Simulation summary

Al2Ag2SeS3 (C2/m) by DFT (r2SCAN) => mh* (harmonic average over directions) 1.009 m₀
TiPbTeO6 (P-6c2) by mBEEF => mh* (harmonic average over directions) 0.666 m₀
C4H4N8O2 (P21/c), uniaxial [001] strain of +2.4%, laterally clamped by rVV10 => mh* (harmonic average over directions) 3.439 m₀
SrSn2Se3 (Immm) by HLE17 => mh* (harmonic average over directions) 0.239 m₀
ScGe3O6H3 (R3m), at a pressure of 3 GPa by BLYP => mh* (harmonic average over directions) 3.500 m₀
CoTeCl (P-1), constrained to the CoSeCl lattice by rVV10 (remark: doubtful) => mh* (harmonic average over directions) 1.111 m₀
C10H8Cl2F2N2Pt (P-1), at a pressure of 1.5 GPa by r2SCAN+D3(BJ) (remark: doubtful) => mh* (harmonic average over directions) 7.035 m₀
K4CuAgSbBi (Cm), uniaxial [001] strain of +1% by DFT (r2SCAN) => mh* (harmonic average over directions) 1.368 m₀, strain energy per atom 0.162 meV per atom, applied uniaxial stress (σ > 0 for tension) 0.184 GPa
BiScNa2Se2S2 (P2/m) by optPBE-vdW => mh* (harmonic average over directions) 0.455 m₀
Ta2Li2Se3S (P3m1) by WC => mh* (harmonic average over directions) 0.694 m₀
NaCs2NF6 (Fm-3m), at a pressure of 6 GPa by rev-vdW-DF2 => mh* (harmonic average over directions) 6.200 m₀
Li9BiSb2 (Immm), -0.75% biaxial strain in the (001) plane by DFT (LDA) => mh* (harmonic average over directions) 0.255 m₀
AlGa5B2N8 (P3m1) by DFT (PBEsol) => mh* (harmonic average over directions) 0.645 m₀
Rb4Te3Se (Pm), -3% biaxial strain in the (001) plane by rMS-RPBEl => mh* (harmonic average over directions) 0.694 m₀
ilmenite-type TiZnO3, uniaxial [0001] strain of +0.5% by DFT (r2SCAN) => mh* (harmonic average over directions) 1.433 m₀, strain energy per atom 0.150 meV per atom, applied uniaxial stress (σ > 0 for tension) 1.113 GPa
PtSeBr (C2/m) by DFT (PBEsol) (remark: doubtful) => mh* (harmonic average over directions) 1.521 m₀